First-principles data

MnBe₂ (Fd3̄m) by r²SCAN -> cell volume per atom 9.4 Å^3/atom
Cs₃AsTe₃ (R3m) by r2SCAN+rVV10 -> shear modulus 8 GPa, E 19 GPa
Ga₂Al₅P₅S₃ (Pmc2₁) by an optimally tuned hybrid with spin-orbit coupling -> calculated bandgap energy 3.33 eV
CuZn₂Au₃Si₂Te₈ (P4̄) by strained cells' levels (r2SCAN, without spin-orbit coupling) -> valence-band deformation potential 2.4 eV
Li₃SnGe₂ (Cmcm) by r2SCAN, for the best-conducting or the mean polarisation (remark: above a zero of ε1 at 5.52 eV that is too damped to count) -> first plasmon energy E_p (best-conducting or mean polarisation) 14.29 eV
Sc₃Si₂Se (Pmmn) by r²SCAN -> bulk elastic modulus 97 GPa
Pd₂SeI₂ (I4₁/amd) by r²SCAN -> ρ 5.21 g/cm^3, atomisation energy per atom 2.95 eV/atom
CdAs2 (I4122), (211) surface by r2SCAN+rVV10 -> surface energy per unit area 0.66 J/m²
HoAlB4 (Cmmm) by r²SCAN -> ρ 6.47 g/cm^3, energy relative to competing phases -4 meV/atom, D(E_F) 0.11 per eV per atom
MoRuP₂ (P6₃/mmc) by r²SCAN -> shear modulus 100 GPa, E 262 GPa
CdZn₃Sb₈ (C2), temperature: 900, bands: hse06, carriers: electrons, doping: 19 by perturbation theory (r2SCAN) -> electronic relative permittivity ε_el provided to AMSET 12.8
Co₂AlGe₂ (P3̄m1), (112̄0) facet, spin polarization neglected by r²SCAN -> surface energy per unit area 1.39 J/m²
ZnIn₂SnN₄ (I4̄) by r2SCAN+rVV10 -> ρ 6.77 g/cm^3, energy relative to competing phases 15 meV/atom, atomisation energy per atom 3.84 eV/atom
Ti₂O₂F (I4/mmm), spin polarization neglected by r²SCAN -> formation energy per atom -3.09 eV/atom
Y₃HfInAlSi₄ (Pm) by r²SCAN -> shear modulus 53 GPa, E 134 GPa
SrCdO₂ (Pnma) by Boltzmann transport at a constant relaxation time (r2SCAN's bands fitted to HSE06's, with spin-orbit coupling) -> n-type power factor anisotropy at 600 K (best-axis peak over worst-axis value at the same doping) 1.1, best-to-worst-axis S²σ ratio at 600 K, at the hole concentration that maximizes the best-axis S²σ 27.7, Fermi surface complexity factor at a hole concentration of 10²¹ cm⁻³ and 600 K 2.9
Zn₄Ga₂As₃I₅ (Pmm2) by r²SCAN -> vertical energy spacing from the valence band edge to the next band below 0.89 eV, minimum energy spacing between the highest and second-highest valence bands near the band edge 0.80 eV, magnitude of the exchange splitting of the valence band edge 0.00 eV
Ba₃Pt₄As₄ (Immm) by r2SCAN, intrinsic part, bands filled at 300 K -> r2SCAN spin Hall conductivity with spin polarization parallel to the spin current 188 ħ/e S/cm, σ_SH (r2SCAN) 116 ħ/e S/cm
Nb8V2Tc4O7 (P4/mmm) by r²SCAN -> formation energy per atom -1.58 eV/atom
Dy₆ReO₁₂ (P2₁/c) by HSE06 (remark: 4f levels left out) -> calculated bandgap energy 2.19 eV
RaNiO(O₂) (P2₁/m) by HSE06 -> formation energy per atom -1.48 eV/atom
TiReO4 (P2/c), (101) surface by r2SCAN+rVV10 -> surface energy per unit area 1.66 J/m²
Al₂Si₇C₇N₂ (Cmc2₁) by DD-r2SCANH -> calculated bandgap energy 3.78 eV
InGaSe₃S₂ (Cc) by r2SCAN+rVV10 -> net magnetization 0.00 μB per atom
ScW₂C₃ (R3̄m) by r²SCAN -> formation energy per atom -0.28 eV/atom
RaTe (Fm3̄m), temperature: 300 by r²SCAN -> r2SCAN-BTE phonon thermal conductivity at 300 K, maximised over all directions 5.09 W/(m·K), r2SCAN-BTE orientationally averaged lattice thermal conductivity at 300 K in the isotopically pure limit 5.11 W/(m·K), Γ_4ph/Γ_total of heat-carrying phonons at 300 K (r2SCAN, BTE) 17.6 %, r2SCAN BTE mean free path Λ_50 at 50% thermal conductivity accumulation at 300 K 35.0 nm, κ_ph,a (300 K, r2SCAN BTE) 5.09 W/(m·K), r2SCAN lattice thermal conductivity κ_L in the b direction at 300 K from the phonon Boltzmann equation 5.09 W/(m·K)
normal spinel Mg₂SnO₄, (311) facet by r²SCAN -> surface energy per unit area 1.79 J/m²
KRh₂As₂ (I4/mmm) by r²SCAN -> ρ 6.11 g/cm^3, energy relative to competing phases -123 meV/atom, atomisation energy per atom 4.20 eV/atom, D(E_F) 0.29 per eV per atom
Cu₃GeS₄ (P4̄3m) by r2SCAN+rVV10 -> formation energy per atom -0.17 eV/atom
Ti₃B₄C (P6₃/mmc), spin-orbit: if heavy by r²SCAN -> electrical resistivity due to phonon scattering at 300 K in the direction of highest conductivity (r²SCAN plus any spin-orbit coupling correction) 7.94 μΩ-cm, resistivity along the most resistive direction divided by that along the least resistive (r²SCAN, any spin-orbit correction included) 1.03, ρ_ph(77 K) from Ziman's formula (r2SCAN, with any SOC correction) 0.22 μΩ-cm, (1/ρ)(dρ/dT) of the phonon-limited resistivity at 300 K in r2SCAN with any SOC correction 0.549 % per K, Drude relaxation time at 300 K (r2SCAN, with any spin-orbit correction) 49.7 fs, r²SCAN intraband plasma frequency with spin-orbit coupling correction, if any 3.49 eV
Cu2Be13Te14 (Pm) by r²SCAN -> bulk elastic modulus 59 GPa
L12 Ni₃Ge (Pm3̄m) by r²SCAN -> shear modulus 99 GPa, E 256 GPa